Calculated properties

- MnAu<sub>3</sub>Al<sub>2</sub> (space group Cmmm, no. 65): DFT-r2SCAN volume 16.1 Å³/atom
- C<sub>18</sub>H<sub>54</sub>B<sub>2</sub>P<sub>2</sub>Si<sub>4</sub> (space group P-1, no. 2): r2SCAN+rVV10 calculated band gap 5.77 eV
- Ta2CrMn (space group Fm-3m): DFT-r2SCAN nearest neighbours (Ta–Cr) 2.66 Å, nearest neighbours (Ta–Mn) 2.66 Å
- Mg2Pd4Cu3 (space group C2/m): DFT-r2SCAN states at the Fermi level per eV per atom of its element (Pd 4d) 0.18, states at the Fermi level per eV per atom of its element (Cu 3d) 0.093
- LaCm<sub>3</sub>O<sub>4</sub>Cl<sub>4</sub> (space group Amm2, no. 38): DFT-r2SCAN sizes of spin moments (with spin-orbit coupling, Cm) 6.19 μB
- MgPb<sub>2</sub>As<sub>2</sub> (space group Cmc2<sub>1</sub>, no. 36): r2SCAN+rVV10 nearest neighbours (Mg–As) 2.61 Å, nearest neighbours (Pb–As) 2.87 Å
- In2HfF6 (space group P-3m1): DFT-r2SCAN quadrupole coupling size (Hf) 236 MHz, highest NQR line (Hf) 50.5 MHz, field gradient Vzz (F) 6.52 ×10²¹ V/m², field gradient's asymmetry (F) 0.00
- ScCu4Ga2 (space group R-3m): DFT-r2SCAN volume 14.4 Å³/atom
- MnGeOSe (space group P4/nmm, no. 129): r2SCAN+rVV10 shifted to the HSE06 gap refractive index at long wavelengths 2.93, electronic permittivity 8.58, refractive index at 589 nm 3.32, birefringence at long wavelengths 0.196, birefringence at 589 nm 0.258, onset of direct absorption at 1 per μm 1.49 eV
- Ag<sub>3</sub>V<sub>4</sub>O<sub>12</sub> (space group P1, no. 1): r2SCAN shifted to the HSE06 gap calculated onset above band gap 0.00 eV, onset of direct absorption at 10 per μm 0.86 eV, direct absorption at 589 nm 4.2 per μm, efficiency of an ideal solar cell 0.5 μm thick by direct absorption 25.9 %
- In(SeO3)F (space group P21/m): r2SCAN shifted to the HSE06 gap refractive index at long wavelengths 1.76, electronic permittivity 3.11, refractive index at 589 nm 1.79, birefringence at long wavelengths 0.193, birefringence at 589 nm 0.209, Abbe number 38
- RbGe<sub>2</sub>VCl<sub>8</sub> (space group P-1, no. 2): r2SCAN+U+rVV10 nearest neighbours (Ge–Cl) 2.25 Å, nearest neighbours (V–Cl) 2.36 Å, nearest neighbours (Rb–Cl) 3.34 Å
- Sc<sub>8</sub>Sn<sub>2</sub>Te (space group C2/m, no. 12): DFT-r2SCAN mean Bader basin volume (Sc) 17.4 Å³, mean Bader basin volume (Sn) 40.1 Å³, mean Bader basin volume (Te) 35.8 Å³
- BaAg<sub>3</sub>Zn (space group P6<sub>3</sub>/mmc, no. 194): DFT-r2SCAN plasma frequency 4.54 eV, rms Fermi velocity 6.54 ×10⁵ m/s, resistivity times mean free path 17.3 ×10⁻¹⁶ Ω m², lowest plasma frequency 4.50 eV, highest plasma frequency 4.62 eV, resistivity times mean free path along best axis 17.2 ×10⁻¹⁶ Ω m²
- Sr<sub>4</sub>Sb<sub>2</sub>O (space group P2<sub>1</sub>/m, no. 11): r2SCAN+rVV10 shear modulus 18.6 GPa, Young's modulus 46.2 GPa, Poisson ratio 0.24, density 4.42 g/cm³, hydrostatic bulk modulus 27.5 GPa, universal anisotropy index 1.6
- K₂ThI₆ (space group #162): DFT-HSE06 calculated least direct gap 4.34 eV, calculated band gap with spin-orbit coupling 3.96 eV, calculated least direct gap with spin-orbit coupling 4.06 eV